formula, case, functional, remark, result
hydroxylated α-Al2O3(0001) (15.3 bridging OH/nm²), "surface O atom (bonded to 2 Al, and to Al of the adsorbate; accepting an H bond from O; level with the adsorbate-free surface's top heavy atom) beside the adsorbed product of the step O-AlMe2* + H2O → O-AlMe(OH)* + CH4 (earlier: AlMe3 monomer binds at O-H and loses Me as CH4), 0.73 nm⁻² coverage", r2SCAN on r2SCAN+rVV10 geometries, the product may have lower forms, "Bader charge of O (ground state) -1.64 e; Bader charge of O (with the core hole, counting its charge) -0.93 e"
c-In2O3, "substitutional Ge impurity at the In site, charge +1, on the In site with 6 O at 2.18 Å, atom: O with 1 Ge at 1.95 Å and 3 In at 2.20 to 2.29 Å, 2.0 Å from the defect", r²SCAN, -, Bader charge of O (ground state) -1.29 e; change in the Bader charge of O (from the perfect crystal) 0.00 e